Computed values

compound & symmetry & system & method & remark & result \\
\hline
PbCdSe2 & P63mc & (10-10) surface, 3.7 Å film & DFT (PBEsol) & - & electron affinity χ 3.92 eV \\
SrPtCuGa2 & P4/nmm & Zn substituting for Ga (5-fold site), 6.25% Zn & TM & - & N(E) within ~0.4 eV of E$_{F}$ 0.470 states/eV per atom \\
tetragonal PdAuAl$_{4}$ & P4/mmm & (101) facet, 10.3 Å slab & DFT-LDA & - & calculated band gap E$_{g}$ 0.00 eV \\
epsilon-FeSi & P2$_{1}$3 & Cu dopant on a Si site, 1 out of 16 & r2SCAN meta-GGA & doubtful: the cells may be in different spin or electronic states, so their differences needn't come from the stated change & substitution energy 1.31 eV \\
BaCaCdAs2 & Cmc21 & - & TASK & - & harmonic average of the effective mass of holes over crystal directions 0.345 m₀ \\
tetragonal MgMoRh$_{2}$ & P4/mmm & - & HSE06 hybrid DFT & - & N(E) within ~0.4 eV of E$_{F}$ 0.528 states/eV per atom \\
tetragonal ZnAl$_{2}$Se$_{4}$ & I4$_{1}$/amd & P dopant on a Se site, 1 out of 32 & MACE-MPA-0 (machine-learned potential) & - & substitution energy 1.45 eV \\
tetragonal Ta$_{2}$Pd$_{9}$Au & P4/mmm & - & r2SCAN meta-GGA & - & N(E) within ~0.4 eV of E$_{F}$ 0.277 states/eV per atom \\